First-principles data

At the DFT (r2SCAN) level, the Si-Sr pair (Si_La–Sr_La) in hexagonal La₂O₃ (net charge -2 e) shows a Bader charge on a single O atom at 4.7 Å from the defect centre of -1.44 e, a Bader charge on a single La atom at 4.8 Å from the defect centre of 2.06 e, a Bader charge on a single O atom at 4.8 Å from the defect centre of -1.40 e and a Bader charge on a single La atom at 4.9 Å from the defect centre of 2.08 e. According to DFT (r2SCAN), the Sc-vacancy pair (Sc_Hf–Vac_O) in HfZrO₄ (space group Pc, monoclinic) (polar orthorhombic, layer-by-layer Hf/Zr ordering on (001), defect charge +1, O site (nearest neighbors: 2 Hf at 2.04–2.13 Å, 1 Zr at 2.17 Å)) has a Bader charge on a single O atom at 3.5 Å from the defect centre of -1.33 e, a Bader charge on a single O atom at 3.8 Å from the defect centre of -1.35 e, a Bader charge on a single O atom at 4.9 Å from the defect centre of -1.33 e, an avg. Bader charge (2 O sites, 5.0 Å from defect center) of -1.33 e and a Bader charge on a single Zr atom at 5.5 Å from the defect centre of 2.67 e. At the DFT (r2SCAN) level, C on O's site next to Li on Ga's site in beta-Ga2O3 (space group C2/m) (charge +2, on the O site with 3 Ga at 1.84 to 1.94 Å, the O site with 4 Ga at 1.87 to 2.07 Å and the Ga site with 6 O at 1.94 to 2.08 Å) shows a Bader charge on a single O atom at 0.7 Å from the defect centre of -1.30 e, a Bader charge on a single O atom at 2.0 Å from the defect centre of -1.25 e, a Bader charge on a single O atom at 2.4 Å from the defect centre of -1.31 e, a Bader charge on a single Ga atom at 2.7 Å from the defect centre of 1.90 e, a Bader charge on a single O atom at 2.8 Å from the defect centre of -1.31 e and a Bader charge on a single Ga atom at 2.9 Å from the defect centre of 1.74 e. According to r2SCAN on r2SCAN+rVV10 geometries, a surface O atom (bonded to H and Si, and to Co of the adsorbate; level with the adsorbate-free surface's top heavy atom) beside the adsorbed product of the step O-Co(C5H5)* + H2O2 → O-Co(OOH)* + CpH (earlier: CoCp2 binds at O-H and loses Cp as CpH) on OH-terminated α-cristobalite SiO₂(101) bearing 4.9 single Si–OH groups per square nanometer (surface coverage 0.61 nm⁻²) (remark: the product may have lower forms) has a Bader effective charge of oxygen in the ground state of -1.46 e and a Bader charge on core-ionised O, counting the hole's positive charge of -0.89 e. At the r2SCAN on r2SCAN+rVV10 geometries level, a surface O atom (bonded to H and 2 Al, and to Al of the adsorbate; donating 2 H bonds to O; 0.1 Å above the adsorbate-free surface's top heavy atom) beside intact adsorbed AlH3(NEtMe2) on hydroxylated alpha-phase Al₂O₃ (0001) with 15.3 × 10¹⁴ bridging OH groups per cm² (surface coverage 0.73 nm⁻²) shows a Bader effective charge of oxygen in the ground state of -1.56 e and a Bader charge on core-ionised O, counting the hole's positive charge of -1.14 e. At the r2SCAN on r2SCAN+rVV10 geometries level, a surface O atom (bonded to 2 Zr, and to Hf of the adsorbate; 0.1 Å below the adsorbate-free surface's top heavy atom; one of 2 alike) beside the adsorbed product of the step O-H* + O-Hf(NEtMe)3* → (O)2Hf(NEtMe)2* + HNEtMe (earlier: Hf(NEtMe)4 binds at O-H and loses NEtMe as HNEtMe) on surface-hydroxylated m-ZrO₂(001) (7.5 OH_br/nm²) (surface coverage 0.93 nm⁻²) (remark: the product may have lower forms) shows a Bader effective charge of oxygen in the ground state of -1.27 e, a Bader charge on core-ionised O, counting the hole's positive charge of -0.79 e and a range (max − min) of O 1s shifts over like atoms in the initial-state approximation of 0.08 eV. At the DFT (r2SCAN) level, the Sn-Y pair (Sn_Hf–Y_Hf) in monoclinic HfO₂ (space group P2₁/c, monoclinic) (net charge -1 e) shows a Bader charge on a single O atom at 0.8 Å from the defect centre of -1.31 e, a Bader charge on a single O atom at 2.3 Å from the defect centre of -1.31 e, a Bader charge on a single O atom at 2.4 Å from the defect centre of -1.30 e, a Bader charge on a single O atom at 2.5 Å from the defect centre of -1.36 e, a Bader charge on a single Hf atom at 2.8 Å from the defect centre of 2.64 e and an avg. Bader charge (2 O sites, 3.0 Å from defect center) of -1.33 e. According to DFT (r2SCAN), the Al-Ga pair (Al_Ti–Ga_Ti) in rutile TiO₂ (charge -2, atom: O with 1 Ti at 1.85 Å, 1 Al at 1.89 Å and 1 Ga at 1.97 Å, 1.9 Å from the defect) has a ground-state partial charge on oxygen from Bader analysis of -1.29 e and a change in O Bader charge relative to the perfect crystal of -0.12 e.